Simulation summary

- reaction Rh(C2H4)2(Cp)* → Rh(cyclo[CCHCHCHCH])(C2H4)2* + H* on Rh(111): harmonic transition-state theory on r²SCAN+rVV10//rev-vdW-DF2 (remark: the same calculation in rev-vdW-DF2 missed its lab check on barriers; the slab's lower magnetic state isn't used) log10 kf(200 °C) in s⁻¹ 7.6, log10 kf(300 °C) in s⁻¹ 8.6, log10 kf(400 °C) in s⁻¹ 9.3, base-10 logarithm of the per-site reverse rate constant in s⁻¹ at 300 °C and unit coverages -9.2, log10 of the reactive sticking coefficient at 300 °C 0.0
- bond scission of adsorbed CH3NHC that gives CH3NC* and H* on cobalt (0001): harmonic transition-state theory on rev-vdW-DF2 (remark: this method missed its lab check on barriers) log10 kf(200 °C) in s⁻¹ 2.0, log10 kf(300 °C) in s⁻¹ 3.8, log10 kf(400 °C) in s⁻¹ 5.1, base-10 logarithm of the per-site reverse rate constant in s⁻¹ at 300 °C and unit coverages 3.0
- the reaction Ir(EtCp)(cod)* → Ir(cod)* + (EtCp)* on Si-terminated IrSi(011) (axes b < a < c), cod: 1,5-cyclooctadiene: harmonic transition-state theory on rev-vdW-DF2 (remark: this method missed its lab check on barriers; the barrier may be far too high, as the path may not begin at the reactant's lowest pose; DFT didn't follow the whole path) log10 kf(200 °C) in s⁻¹ 1.2, log10 kf(300 °C) in s⁻¹ 3.1, log10 kf(400 °C) in s⁻¹ 4.5, base-10 logarithm of the per-site reverse rate constant in s⁻¹ at 300 °C and unit coverages -15.6, log10 of the reactive sticking coefficient at 300 °C -4.0
- CH2C* -> CHC* + H* on γ-TiAl(110) with Al termination: harmonic transition-state theory on optB88-vdW//rev-vdW-DF2 (remark: the same calculation in rev-vdW-DF2 missed its lab check on barriers) log10 kf(200 °C) in s⁻¹ 6.5, log10 kf(300 °C) in s⁻¹ 7.5, log10 kf(400 °C) in s⁻¹ 8.2, base-10 logarithm of the per-site reverse rate constant in s⁻¹ at 300 °C and unit coverages 3.2
- the reaction MoO(acac)* → Mo(acac)* + O* on Mo(110), acac: acetylacetonate: harmonic transition-state theory on optB88-vdW//rev-vdW-DF2 (remark: the same calculation in rev-vdW-DF2 missed its lab check on barriers; the barrier may be far too high, as the path may not begin at the reactant's lowest pose) log10 kf(200 °C) in s⁻¹ 1.8, log10 kf(300 °C) in s⁻¹ 3.7, log10 kf(400 °C) in s⁻¹ 5.1, base-10 logarithm of the per-site reverse rate constant in s⁻¹ at 300 °C and unit coverages 5.5
- the reaction W(N(CH3)2)* + O* → W(CH3NCH2)* + OH* on W(110): harmonic transition-state theory on rev-vdW-DF2 (remark: this method missed its lab check on barriers) lg(kf/s⁻¹) at 200 °C, site-normalised, unit coverages -3.8, lg(kf/s⁻¹) at 300 °C, site-normalised, unit coverages -1.0, lg(kf/s⁻¹) at 400 °C, site-normalised, unit coverages 1.0, base-10 logarithm of the per-site reverse rate constant in s⁻¹ at 300 °C and unit coverages 3.7
- splitting of chemisorbed Al(CH3)2I into adsorbed Al(CH3)2 and an iodine adatom on Al-terminated Al3Ti(110): harmonic transition-state theory on rev-vdW-DF2 (remark: this method missed its lab check on barriers; an adsorbate has partly split; no saddle, as the path falls straight to the products; further bonds break past the saddle) log10 kf(200 °C) in s⁻¹ 12.4, log10 kf(300 °C) in s⁻¹ 12.3, log10 kf(400 °C) in s⁻¹ 12.3
- Ir(111) surface reaction C6H6* + O* → c-CCHCHCHCHCH* + OH*: harmonic transition-state theory on rev-vdW-DF2 (remark: this method missed its lab check on barriers) lg(kf/s⁻¹) at 200 °C, site-normalised, unit coverages -4.6, lg(kf/s⁻¹) at 300 °C, site-normalised, unit coverages -1.4, lg(kf/s⁻¹) at 400 °C, site-normalised, unit coverages 0.8, base-10 logarithm of the per-site reverse rate constant in s⁻¹ at 300 °C and unit coverages 5.0
- CH3Cl* -> CH3* + Cl* on RhSi(011) with the MnP structure, Si-terminated, in the b < a < c setting: harmonic transition-state theory on optB88-vdW//rev-vdW-DF2 (remark: the same calculation in rev-vdW-DF2 missed its lab check on barriers) log10 kf(200 °C) in s⁻¹ 5.8, log10 kf(300 °C) in s⁻¹ 6.9, log10 kf(400 °C) in s⁻¹ 7.7, base-10 logarithm of the per-site reverse rate constant in s⁻¹ at 300 °C and unit coverages -10.2, log10 of the reactive sticking coefficient at 300 °C -4.0
- the reaction AlH(CH3)* → AlH* + CH3* on Al/Rh-terminated RhAl(110): harmonic transition-state theory on rev-vdW-DF2 (remark: this method missed its lab check on barriers; a bond is so stretched that an adsorbate may be little more than its pieces; the barrier may be far too high, as the path may not begin at the reactant's lowest pose) log10 kf(200 °C) in s⁻¹ -2.0, log10 kf(300 °C) in s⁻¹ 0.4, log10 kf(400 °C) in s⁻¹ 2.2
- reaction H2* + I* → HI* + H* on Si-terminated TiSi(210) (axes b < c < a): harmonic transition-state theory on optB88-vdW//rev-vdW-DF2 (remark: the same calculation in rev-vdW-DF2 missed its lab check on barriers) lg(kf/s⁻¹) at 200 °C, site-normalised, unit coverages -1.4, lg(kf/s⁻¹) at 300 °C, site-normalised, unit coverages 1.1, lg(kf/s⁻¹) at 400 °C, site-normalised, unit coverages 2.8, base-10 logarithm of the per-site reverse rate constant in s⁻¹ at 300 °C and unit coverages 10.1
- the reaction RuCp2* → Ru(cyclo[CCHCHCHCH])(Cp)* + H* on Ru(0001) precovered with 10.1 H per nm², 1.59 nm² cell: harmonic transition-state theory on rev-vdW-DF2 (remark: this method missed its lab check on clean surfaces' barriers; the search may have missed a lower arrangement of the layer; may be too fast, as any rise to the separated fragments isn't counted) log10 kf(200 °C) in s⁻¹ 13.0, log10 kf(300 °C) in s⁻¹ 12.9, log10 kf(400 °C) in s⁻¹ 12.9
- the reaction cyclo[CCHCHCHCH]* → cyclo[CCCHCHCH]* + H* on Al/Ir-terminated IrAl(110): harmonic transition-state theory on RPBE//rev-vdW-DF2 log10 kf(200 °C) in s⁻¹ 9.0, log10 kf(300 °C) in s⁻¹ 9.7, log10 kf(400 °C) in s⁻¹ 10.2, base-10 logarithm of the per-site reverse rate constant in s⁻¹ at 300 °C and unit coverages 5.1
- splitting of chemisorbed SiF2I2 into adsorbed SiFI2 and a fluorine adatom on Si-terminated Mo3Si(110): harmonic transition-state theory on r²SCAN+rVV10//rev-vdW-DF2 (remark: the same calculation in rev-vdW-DF2 missed its lab check on barriers) log10 kf(200 °C) in s⁻¹ -3.0, log10 kf(300 °C) in s⁻¹ -0.2, log10 kf(400 °C) in s⁻¹ 1.8, base-10 logarithm of the per-site reverse rate constant in s⁻¹ at 300 °C and unit coverages -2.8, log10 of the reactive sticking coefficient at 300 °C -3.1
- reaction Ni(acac)2* → Ni(acac)* + acac* on Ni/Si-terminated NiSi(111) precovered with 1.3 acac per nm², 1.54 nm² cell, acac: acetylacetonate: harmonic transition-state theory on rev-vdW-DF2 (remark: this method missed its lab check on clean surfaces' barriers; the saddle has no imaginary mode on a rigid slab; may be too fast, as any rise to the separated fragments isn't counted; DFT didn't follow the whole path) log10 kf(200 °C) in s⁻¹ 9.9, log10 kf(300 °C) in s⁻¹ 10.3, log10 kf(400 °C) in s⁻¹ 10.6, log10 of the reactive sticking coefficient at 300 °C, neglecting site blocking by the layer 0.0
- dissociation of adsorbed CH3CCH into adsorbed CH2CCH and H on the N/Ti-terminated TiN(100) surface: harmonic transition-state theory on RPBE//rev-vdW-DF2 (remark: the reactant is unbound in this method, so this means little) log10 kf(200 °C) in s⁻¹ 3.3, log10 kf(300 °C) in s⁻¹ 5.2, log10 kf(400 °C) in s⁻¹ 6.4
- breakdown of Ni(CH2CHCH2)(CH2CHCH) already adsorbed on Al/Ni-terminated NiAl(110) into Ni(CH2CHCH2)* and CH2CHCH*: harmonic transition-state theory on r²SCAN+rVV10//rev-vdW-DF2 (remark: the same calculation in rev-vdW-DF2 missed its lab check on barriers; the saddle has no imaginary mode on a rigid slab) log10 kf(200 °C) in s⁻¹ 6.3, log10 kf(300 °C) in s⁻¹ 7.5, log10 kf(400 °C) in s⁻¹ 8.3, base-10 logarithm of the per-site reverse rate constant in s⁻¹ at 300 °C and unit coverages 8.4
- MoCl5* → MoCl4* + Cl* on Mo-precovered, Si-terminated tetragonal MoSi2(112) (19.4 Mo/nm²), cell cross-section 1.24 nm^2: harmonic transition-state theory on RPBE//rev-vdW-DF2 (remark: the surface itself rearranges; the layer rearranges into a lower form than its reference; an adsorbed state may be short-lived; it may split as it lands; the saddle has no imaginary mode on a rigid slab; may be too fast, as any rise to the separated fragments isn't counted; further bonds break past the saddle) log10 kf(200 °C) in s⁻¹ 10.4, log10 kf(300 °C) in s⁻¹ 10.8, log10 kf(400 °C) in s⁻¹ 11.1
- surface reaction Al(C2H5)3* + RuCl2(CO)3* ⟶ Al(C2H5)3Cl* + RuCl(CO)3* on the Al-terminated RuAl(100) slab: harmonic transition-state theory on RPBE//rev-vdW-DF2 (remark: only an estimate, as no saddle converged) lg(kf/s⁻¹) at 200 °C, site-normalised, unit coverages 6.2, lg(kf/s⁻¹) at 300 °C, site-normalised, unit coverages 7.2, lg(kf/s⁻¹) at 400 °C, site-normalised, unit coverages 8.0
- elementary step Ta(N(CH3)2)(NH)* → Ta(NH)* + N(CH3)2* over ε-TaN(10-11) with N termination: harmonic transition-state theory on RPBE//rev-vdW-DF2 log10 kf(200 °C) in s⁻¹ 5.0, log10 kf(300 °C) in s⁻¹ 6.4, log10 kf(400 °C) in s⁻¹ 7.5, base-10 logarithm of the per-site reverse rate constant in s⁻¹ at 300 °C and unit coverages 6.5
- bond scission of adsorbed CH2CHCH that gives CHCHCH* and H* on copper (111): harmonic transition-state theory on r²SCAN+rVV10//rev-vdW-DF2 (remark: the same calculation in rev-vdW-DF2 missed its lab check on barriers) log10 kf(200 °C) in s⁻¹ 3.6, log10 kf(300 °C) in s⁻¹ 5.3, log10 kf(400 °C) in s⁻¹ 6.5, base-10 logarithm of the per-site reverse rate constant in s⁻¹ at 300 °C and unit coverages 7.4
- splitting of chemisorbed SiHI3 into adsorbed SiHI2 and an iodine adatom on Si-terminated CoSi2(111): harmonic transition-state theory on rev-vdW-DF2 (remark: this method missed its lab check on barriers) log10 kf(200 °C) in s⁻¹ 9.0, log10 kf(300 °C) in s⁻¹ 9.7, log10 kf(400 °C) in s⁻¹ 10.2, base-10 logarithm of the per-site reverse rate constant in s⁻¹ at 300 °C and unit coverages -2.7, log10 of the reactive sticking coefficient at 300 °C -2.3
- the reaction CH3CCHCCH2* → CH2CCHCCH2* + H* on Al/Sc-terminated Al3Sc(111): harmonic transition-state theory on rev-vdW-DF2 (remark: this method missed its lab check on barriers) log10 kf(200 °C) in s⁻¹ 5.3, log10 kf(300 °C) in s⁻¹ 6.6, log10 kf(400 °C) in s⁻¹ 7.6, base-10 logarithm of the per-site reverse rate constant in s⁻¹ at 300 °C and unit coverages 8.2
- the reaction CH3C* → CH3* + C* on Sc/Si-terminated ScSi(010) (axes c < a < b): harmonic transition-state theory on RPBE//rev-vdW-DF2 log10 kf(200 °C) in s⁻¹ -1.2, log10 kf(300 °C) in s⁻¹ 1.4, log10 kf(400 °C) in s⁻¹ 3.2